Computed values

| crystal | system | functional | remark | mean length of the stretching bonds [Å] | Cartesian force constant between the bond's two atoms (along the bond) [eV/Å²] |
|---|---|---|---|---|---|
| α-cristobalite SiO2(101) with 4.9 single silanols per nm² | band of the Hf-Cl stretch of Cl bonded to Hf (mixed with the Hf-O stretch of OH bonded to Hf and Si; the lower in wavenumber of 2 such; one mode per cell) at the reacting site after the step O-HfCl3* + MeOH → O-HfCl2(OMe)* + HCl (earlier: HfCl4 binds at O-H and loses Cl as HCl), 1.6 nm² cell | r²SCAN+rVV10 | the product may have lower forms | 2.390 | 10.8 |